Simulation summary

Task: estimate the HSE06-D3//r2SCAN+rVV10 result for BF3 adsorbed on Si0.5Ge0.5(100), with OH on each dimer's Si and H on its Ge, on alternate sides of the row (coverage 0.82 per nm², intact) (remark: not checked against measurements; one random arrangement of the alloy).
Answer: ΔE_ads (negative means binding) -0.78 eV

Task: estimate the RPBE//rev-vdW-DF2 result for NiCp(NO) adsorbed on Ni-terminated δ-Ni2Si(100) (axes b < a < c) precovered with 7.6 H per nm² (1.05 nm² cell) (remark: the same calculation in rev-vdW-DF2 missed its lab check on clean surfaces; the layer rearranges into a higher form than its reference, and a lower one may exist).
Answer: binding energy to the surface (negative if bound) -0.82 eV

Q: What does r2SCAN+rVV10//rev-vdW-DF2 give for SiH3CH3 adsorbed on the CO-precovered Si-terminated Mo3Si(110) surface (3.0 CO/nm²) (1.35 nm² cell) (remark: the same calculation in rev-vdW-DF2 missed its lab check on clean surfaces)?
A: The binding energy to the surface (negative if bound) is -1.51 eV and the ΔΔE_ads vs. clean surface (positive = weaker binding) is 0.03 eV.

Q: What does r2SCAN+rVV10//rev-vdW-DF2 give for H2O(ads) on Br-precovered Mo(321) with an Br areal density of 7.2 × 10^14 cm⁻² (1.11 nm² cell) (remark: the same calculation in rev-vdW-DF2 missed its lab check on clean surfaces)?
A: The binding energy to the surface (negative if bound) is -0.83 eV and the ΔΔE_ads vs. clean surface (positive = weaker binding) is 0.15 eV.

Task: estimate the r2SCAN+rVV10//rev-vdW-DF2 result for atomic Cl adsorbed on Si-terminated NbSi2(10-12) precovered with 16.9 Nb per nm² (1.53 nm² cell) (remark: the same calculation in rev-vdW-DF2 missed its lab check on clean surfaces; the surface itself rearranges; the layer rearranges into a lower form than its reference; an adsorbed state may be short-lived; the layer is metastable).
Answer: binding energy to the surface (negative if bound) -5.25 eV and ΔΔE_ads vs. clean surface (positive = weaker binding) -1.44 eV

Q: What does optB88-vdW//rev-vdW-DF2 give for HCOOH on acac-precovered Ir(211) (1.6 acac/nm²) (1.82 nm² cell, acac: acetylacetonate) (remark: the same calculation in rev-vdW-DF2 missed its lab check on clean surfaces; the layer rearranges into a lower form than its reference; the search may have missed a lower arrangement of the layer)?
A: The binding energy to the surface (negative if bound) is -1.04 eV.

Task: estimate the r2SCAN+rVV10//rev-vdW-DF2 result for adsorbed NH3 on NiAl(110) (mixed Al/Ni termination, NH precoverage 6.4 nm⁻²) (0.94 nm² cell) (remark: the same calculation in rev-vdW-DF2 missed its lab check on clean surfaces; the surface itself rearranges).
Answer: binding energy to the surface (negative if bound) -0.60 eV and ΔΔE_ads vs. clean surface (positive = weaker binding) 0.38 eV

Task: estimate the optB88-vdW//rev-vdW-DF2 result for atomic iodine adsorbed on the Si-terminated (111) surface of CoSi2 with 6.3 preadsorbed CH2CHCH2 per nm² (1.12 nm² cell) (remark: the same calculation in rev-vdW-DF2 missed its lab check on clean surfaces; the surface itself rearranges; the layer rearranges into a higher form than its reference, and a lower one may exist; the search may have missed a lower arrangement of the layer).
Answer: binding energy to the surface (negative if bound) -1.80 eV and ΔΔE_ads vs. clean surface (positive = weaker binding) 0.66 eV

Q: What does r2SCAN+rVV10//rev-vdW-DF2 give for Al(CH3)3 on Al-terminated RuAl(100) with 5.6 Cl atoms per nm² preadsorbed (1.07 nm² cell) (remark: the same calculation in rev-vdW-DF2 missed its lab check on clean surfaces; the search may have missed a lower arrangement of the layer)?
A: The binding energy to the surface (negative if bound) is -2.21 eV and the ΔΔE_ads vs. clean surface (positive = weaker binding) is -0.50 eV.

Task: estimate the r2SCAN+rVV10 result for XeF2 on fluorinated cubic bixbyite In2O3(111) with F_br at 3.4 nm⁻² (coverage 0.56 per nm², intact) (remark: not checked against measurements; at best metastable, as a reacted form is lower in r2SCAN+rVV10).
Answer: ΔE_ads (negative means binding) -0.87 eV

Q: What does ωB97M-V//r2SCAN+rVV10 give for CH4 on Ge(111) terminated by one H atom per surface Ge atom (coverage 0.80 per nm², intact) (remark: not checked against measurements)?
A: The ΔE_ads (negative means binding) is -0.11 eV.

Task: estimate the RPBE-D3//r2SCAN+rVV10 result for SiH(NMe2)3 adsorbed on α-cristobalite SiO2(101) with 4.9 F per nm² (coverage 0.61 per nm², intact) (remark: not checked against measurements).
Answer: ΔE_ads (negative means binding) -0.55 eV